Zn2HfSiO6 (R3); DFT (r2SCAN) (remark: doubtful); hole conductivity effective mass (directional harmonic mean) 3.879 m0
Au2CdSiS3Se (Cm); hybrid DFT (HSE06); theoretical band gap 1.61 eV
UFeS3 (Cmcm), +2.4% uniaxial strain along [001], other dimensions held; DFT (LDA); total magnetic moment per atom 0.40 μB per atom
Ge3SnC4 (Pm); hybrid DFT (HSE06); mean density of states in a window of roughly ±0.2 eV centred on EF 0.175 states/eV per atom
Ti3TaTl2C2 (P3m1); PBEsol+DMFT; largest lasting magnetic moment of any d shell in the paramagnetic regime 0.098 Bohr magnetons; largest unscreened (instantaneous) d-shell local moment 1.565 Bohr magnetons; QP mass enhancement 1.088
Ba2CaS3 (P-3m1); SevenNet-0+D3(BJ) (machine-learned potential); bulk elastic modulus 51 GPa
GdCdAsO (P4/nmm), -2.4% biaxial strain in (001), no Poisson relaxation; r2SCANh; total magnetic moment per atom 1.75 μB per atom
InGeTe3 (R-3), -1.5% (0001) biaxial strain; rev-vdW-DF2; strain energy Es 3.952 meV/atom; mean in-plane stress (negative in compression) -1.310 GPa
Sr4AuAg3 (Pmm2), same cell size and shape as Sr4AuZn3; DFT (r2SCAN); mean nearest-neighbor separation 3.079 Å; ⟨dNN⟩ (Ag site, 2-fold coordination) 2.830 Å
CaGeSe2O8 (R-3m), same cell size and shape as CaGeS2O8; hybrid DFT (HSE06); theoretical band gap 3.08 eV
LaCu5 (F-43m); OFR2; mean density of states in a window of roughly ±0.2 eV centred on EF 0.495 states/eV per atom
V4S6TeSe (P1); TM; total magnetic moment per atom 0.29 μB per atom
AlB2 (P6/mmm), +3.6% shear deformation between [11-20] and [1-100]; DFT (r2SCAN); mean density of states in a window of roughly ±0.2 eV centred on EF 0.116 states/eV per atom; strain energy Es 8.778 meV/atom; shearing stress 9.018 GPa
FeCo9Pt2 (P3m1); DFT (r2SCAN); mean density of states in a window of roughly ±0.4 eV centred on EF 0.757 states/eV per atom; spin polarization P close to the Fermi level -65.91 %; highest spin magnetic moment among all atomic sites 3.049 Bohr magnetons
Hf8NiAu3 (P4/mmm), same cell size and shape as Hf8NiCu3; DFT (r2SCAN); mean density of states in a window of roughly ±0.4 eV centred on EF 0.459 states/eV per atom
TaAlW2Mo2 (I4/mmm); EAM (force field) (remark: without LO-TO splitting); maximum zone-center phonon frequency (no LO-TO splitting) 295 cm^-1